Computed values

Formula; Symmetry; Functional; D_calc [g/cm³]; Average nearest-neighbor distance [angstrom]; Unit cell dimension a [angstrom]; Unit-cell edge length c [angstrom]; ⟨d_NN⟩ (Se site, 4-fold coordination) [angstrom]
Mg1 Se3 Zn2; P3m1; LDA; 4.739; 2.434; 4.006; 9.882; 2.460